Calculations on the (100) surface of MgLaPd2Zn (I-4m2) (6.0 Å film) with SOGGA yield a work function φ of 3.68 eV.
Calculations on the (100) surface of Zr2Sn (P4/nmm) (4.1 Å film) with r2SCAN yield a work function φ of 3.73 eV.
Calculations on MgLaPt$_{4}$Al$_{2}$ (11$\bar{2}$0) (#166) (8.6 Å thick layer) with r2SCAN+rVV10 yield a work function φ of 4.23 eV.
With SCAN+rVV10, we obtain for a slab model of the (100) surface of SrPdAuAs$_{2}$ (thickness: approx. 9 Å, indexing: ordered cell, substitution: Cd for outermost Au) a work function φ of 3.89 eV.
With PBEsol, we obtain for Sr$_{2}$Pd$_{2}$Bi$_{3}$ (100) (#12) (5.3 Å thick layer) (remark: doubtful) a work function φ of 2.80 eV.
Calculations on the (11-20) surface of HfNbWC3 (P3m1) (7.9 Å film) with r2SCAN+D3(BJ) yield a work function φ of 3.76 eV.
With HSE06, we obtain for BaIn$_{4}$Sb$_{2}$ (010) (#12) (10.2 Å thick layer) a work function φ of 3.70 eV.
Calculations on Ru$_{2}$RhCoAl$_{4}$ (11$\bar{2}$0) (#160) (10.4 Å thick layer) with PBEsol yield a work function φ of 4.80 eV.
Calculations on RuCo$_{2}$Cu (100) (#119) (7.0 Å thick layer) with rMS-RPBEl yield a work function φ of 4.39 eV.
With SCAN+rVV10, we obtain for YbAuSb (10$\bar{1}$0) (#186) (4.0 Å thick layer) a work function φ of 3.87 eV.
With r2SCAN, we obtain for a (10-10) film of NiGe (about 10 Å thick, with Pd for the outermost Ni) a work function φ of 4.68 eV.
With r2SCAN+SOC, we obtain for the (10-10) face of MgLaAu₄Zn₂ (R-3m) (5.1 Å slab) a work function φ of 3.76 eV.